DFT results

- second transition state in the aqueous cleavage of the Si-N bond of Si(SiH3)(NH2)2-NHSiH3 (a cluster model of silicon-rich nitride) by HF2⁻, 3 further explicit waters, etchant at 1 mol/L, associative path; at this point: Si-F forms: B3LYP-D4/C-PCM r(Si–N_leaving) 1.780 Å, abs(ν_imag) 127 1/cm, length of the forming Si–F bond 2.219 Å, entering group–reaction centre–leaving group angle 175 °
- reactant complex of the gas-phase reaction Ti(N(CH3)2)4 + SiH(NH2)3 → TiH(N(CH3)2)3 + Si(NH2)3(N(CH3)2), singlet; second reactant: a molecular model of a hydride on nitride; surface modeled: silicon nitride: ωB97X-D3(BJ) Si-N internuclear distance for the bond formed in going from reactants to products 1.82 Å, MBO(Si–N) for the bond formed during the reaction 0.83